First-principles data

When the water-solvated [Ti(H2PO2)(OH)3(H2O)2] complex (distorted octahedral, singlet, ligand bound by 1 O; ligand, in any protonation state: hypophosphite) is calculated with B3LYP-D4/C-PCM with no outer waters, the O–H distance for the bond involving the most positive hydrogen atom is 0.971 angstrom, the zero point energy EZP is 303.0 kJ mol⁻¹ and the coordination number of Ti is 6.